Computed values

In$_4$AuNi$_3$ (space group Im$\bar{3}$m) by HSE06 => formation energy from the elements -0.13 eV atom⁻¹
Fr2WOCl5 (space group I4mm), at 4 GPa by HSE06 => volume 26.2 A^3/atom
Nb$_3$HfC$_4$ (space group Pm$\bar{3}$m) by r²SCAN => lattice parameter a 4.517 Å, ρ 9.106 g/cc, average nearest-neighbor distance 2.258 Å
Ti4N2PAs (space group P-6m2) by PBEsol => volume 12.2 A^3/atom
Al2Ga2TiO8 (space group C2/m) by r2SCAN+rVV10 => formation energy from the elements -2.87 eV atom⁻¹
TaO (space group R$\bar{3}$m), at p = 4 GPa by vdW-DF3-opt1 => lowest optical phonon frequency at Γ (imaginary shown as negative) 196.8 cm⁻¹
Au$_2$CoSc$_3$ (space group P4/mmm) by r²SCAN => incompressibility 111 GPa
ZrMgNa$_2$Se$_4$ (space group P2/m) by r²SCAN => formation energy from the elements -1.52 eV atom⁻¹